* As3 Ga3 Ir4 Se6 in R3, No. 146, no spin: r2SCAN+rVV10 formation energy per atom -0.46 eV atom⁻¹
* Sn3RuS4 in P63mc: DFT-r2SCAN formation energy per atom -0.49 eV atom⁻¹